Calculated properties

1. HfF4(100), reaction Hf(Me2amd)3* + F* → Hf vacancy + HfF(Me2amd)3(g) (Me2amd = N,N'-dimethylacetamidinate) at a top Hf atom (originally bonded to 6 F), 1.52 nm² cell: HSE06-D3(BJ)//r2SCAN+rVV10 (remark: not checked against measurements; a state may be metastable) desorption energy of the etch product 3.75 eV
2. chlorinated m-HfO₂(1̄11) with 9.2 Cl/nm², reaction Hf(CH3CN)2* + 4 Cl* → Hf vacancy + HfCl4(CH3CN)2(g) at a top Hf atom (originally bonded to 4 O and 3 Cl), in-plane supercell area: 1.31 nm2: HSE06-D3(BJ)//r2SCAN+rVV10 (remark: not checked against measurements; a state may be metastable; includes the strain of a crowded layer; may include a rearrangement of the surface) desorption energy of the etch product 2.23 eV
3. a-AlOF, reaction Al(acac)* + 2 F* → Al vacancy + AlF2(acac)(g) at a top Al atom (originally bonded to 4 F and 2 O), rebuilt surface structure, A_cell = 1.39 nm²: HSE06-D3(BJ)//r2SCAN+rVV10 (remark: not checked against measurements; one site of one small amorphous model) desorption energy of the etch product 5.18 eV
4. MgF₂ (110), reaction Mg(HCOO)2* → Mg vacancy + Mg(HCOO)2(g) at a top Mg atom (originally bonded to 5 F), in-plane supercell area: 1.58 nm2: r2SCAN+rVV10 (remark: not checked against measurements; a state may be metastable) desorption energy of the etch product 5.50 eV
5. LaF3(0001), reaction La(py)* + 3 F* → La vacancy + LaF3(py)(g) (py = pyridine) at a top La atom (originally bonded to 9 F), 1.33 nm² cell: HSE06-D3(BJ)//r2SCAN+rVV10 (remark: not checked against measurements) desorption energy of the etch product 5.76 eV
6. fluorinated (111) facet of bixbyite In₂O₃ carrying 3.4 F per square nanometre, reaction InCl3* → In vacancy + InCl3(g) at a top In atom (originally bonded to 3 O and 3 F), in-plane supercell area: 1.78 nm2: RPBE//r2SCAN+rVV10 (remark: not checked against measurements; a state may be metastable) desorption energy of the etch product 2.57 eV
7. 5-coordinate surface site on α-AlF₃(011̄2), reaction Al(Me2amd)2* + F* → Al vacancy + AlF(Me2amd)2(g) (Me2amd = N,N'-dimethylacetamidinate) at a top Al atom (originally bonded to 5 F), in-plane supercell area: 1.92 nm2: ωB97M-V//r2SCAN+rVV10 (remark: not checked against measurements; a state may be metastable) desorption energy of the etch product 4.85 eV
8. BaF₂ (111), reaction BaI* + F* → Ba vacancy + BaFI(g) at a top Ba atom (originally bonded to 7 F), in-plane supercell area: 1.48 nm2: HSE06-D3(BJ)//r2SCAN+rVV10 (remark: not checked against measurements) desorption energy of the etch product 5.97 eV
9. δ-ZnCl₂ (100) slab, reaction Zn(Me2amd)* + Cl* → Zn vacancy + ZnCl(Me2amd)(g) (Me2amd = N,N'-dimethylacetamidinate) at a top Zn atom (originally bonded to 4 Cl), in-plane supercell area: 1.82 nm2: rev-vdW-DF2//r2SCAN+rVV10 (remark: not checked against measurements) desorption energy of the etch product 2.45 eV
10. MgCl2(10-14), reaction Mg(DME)* + 2 Cl* → Mg vacancy + MgCl2(DME)(g) (DME = 1,2-dimethoxyethane) at a top Mg atom (originally bonded to 5 Cl), 1.56 nm² cell: rev-vdW-DF2//r2SCAN+rVV10 (remark: not checked against measurements) desorption energy of the etch product 2.58 eV
11. CoCl₂ (101̄4), reaction Co(en)* + 2 Cl* → Co vacancy + CoCl2(en)(g) (en = ethylenediamine) at a top Co atom (originally bonded to 5 Cl), in-plane supercell area: 1.49 nm2: RPBE//r2SCAN+rVV10 (remark: not checked against measurements) desorption energy of the etch product 0.16 eV
12. fluorinated α-Al2O3(0001), with 15.3 F per nm², reaction Al* + 3 F* → Al vacancy + AlF3(g) at a top Al atom (originally bonded to 3 O and 3 F), 1.37 nm² cell: ωB97M-V//r2SCAN+rVV10 (remark: not checked against measurements) desorption energy of the etch product 4.67 eV
13. clean Y₂O₃(111), bixbyite (D5_3) structure, reaction YCl3(PMe3)* + 3 H* (on O) → Y vacancy holding 3 H + YCl3(PMe3)(g) at a top Y atom (originally bonded to 5 O), in-plane supercell area: 1.94 nm2: r2SCAN+rVV10 (remark: not checked against measurements; a state may be metastable) desorption energy of the etch product 6.64 eV
14. GaF₃(011̄2), fivefold site, reaction Ga(HCOO)2* + F* → Ga vacancy + GaF(HCOO)2(g) at a top Ga atom (originally bonded to 5 F), in-plane supercell area: 2.01 nm2: rev-vdW-DF2//r2SCAN+rVV10 (remark: not checked against measurements; a state may be metastable) desorption energy of the etch product 4.45 eV
15. fluorinated β-Ga2O3(010), with 11.6 F per nm², reaction Ga(HCOO)2* + F* → Ga vacancy + GaF(HCOO)2(g) at a top Ga atom (originally bonded to 3 F and 2 O), 1.37 nm² cell: ωB97M-V//r2SCAN+rVV10 (remark: not checked against measurements; the surface is metastable, as it has a lower form) desorption energy of the etch product 5.91 eV
16. a-HfF₄, reaction HfCl3* + F* → Hf vacancy + HfFCl3(g) at a top Hf atom (originally bonded to 6 F), in-plane supercell area: 1.39 nm2: r2SCAN+rVV10 (remark: not checked against measurements; a state may be metastable; one site of one small amorphous model) desorption energy of the etch product 2.69 eV
17. β-ZrF₄ (1̄11) facet, reaction ZrCl3* + F* → Zr vacancy + ZrFCl3(g) at a top Zr atom (originally bonded to 6 F), in-plane supercell area: 1.80 nm2: r2SCAN+rVV10 (remark: not checked against measurements; a state may be metastable) desorption energy of the etch product 2.08 eV
18. NiCl₂(101̄4) surface with one added formula unit of NiCl₂, reaction Ni* + 2 Cl* → NiCl2(g) at the added Ni atom (originally bonded to 4 Cl), in-plane supercell area: 1.44 nm2: HSE06-D3(BJ)//r2SCAN+rVV10 (remark: not checked against measurements) desorption energy of the etch product 1.48 eV
19. clean MgO(100), reaction Mg(HCOO)2* + 2 H* (on O) → Mg vacancy holding 2 H + Mg(HCOO)2(g) at a top Mg atom (originally bonded to 5 O), in-plane supercell area: 1.41 nm2: r2SCAN+rVV10 (remark: not checked against measurements; a state may be metastable) desorption energy of the etch product 3.16 eV
20. fluorinated (1̄11)-oriented slab of monoclinic ZrO₂ with 18.0 × 10¹⁴ fluorine atoms per cm², reaction Zr(NH3)* + 4 F* → Zr vacancy + ZrF4(NH3)(g) at a top Zr atom (originally bonded to already come out onto the surface, 6.4 Å from its site, and has 6 F), rebuilt surface structure, A_cell = 1.33 nm²: ωB97M-V//r2SCAN+rVV10 (remark: not checked against measurements; includes a rearrangement of the surface; the surface has many rebuilt forms, and lower ones may exist; the surface is metastable, as it has a lower form) desorption energy of the etch product 2.93 eV
21. fluorinated wurtzite ZnO(101̄0) with 11.9 F/nm², reaction Zn(hfac)* + F* → Zn vacancy + ZnF(hfac)(g) at a top Zn atom (originally bonded to 4 F and 1 O), in-plane supercell area: 1.34 nm2: RPBE//r2SCAN+rVV10 (remark: not checked against measurements; the surface is metastable, as it has a lower form) desorption energy of the etch product 0.02 eV
22. ScF₃(100), fivefold site, reaction Sc(HCOO)* + 2 F* → Sc vacancy + ScF2(HCOO)(g) at a top Sc atom (originally bonded to 5 F), in-plane supercell area: 1.62 nm2: r2SCAN+rVV10 (remark: not checked against measurements; the vacancy's form may be peculiar to r2SCAN+rVV10) desorption energy of the etch product 5.78 eV
23. fluorinated (1̄11)-oriented slab of monoclinic ZrO₂ with 18.0 × 10¹⁴ fluorine atoms per cm², reaction ZrCl3* + F* → Zr vacancy + ZrFCl3(g) at a top Zr atom (originally bonded to already come out onto the surface, 6.4 Å from its site, and has 6 F), rebuilt surface structure, A_cell = 1.33 nm²: r2SCAN+rVV10 (remark: not checked against measurements; the surface has many rebuilt forms, and lower ones may exist; the surface is metastable, as it has a lower form) desorption energy of the etch product 2.39 eV
24. fluorinated rutile SnO₂(110) (9.3 F/nm²), reaction Sn(HCOO)2* + 2 F* → Sn vacancy + SnF2(HCOO)2(g) at a top Sn atom (originally bonded to 5 O and 1 F), in-plane supercell area: 1.29 nm2: HSE06-D3(BJ)//r2SCAN+rVV10 (remark: not checked against measurements; a state may be metastable; sensitive to the slab's thickness) desorption energy of the etch product 4.32 eV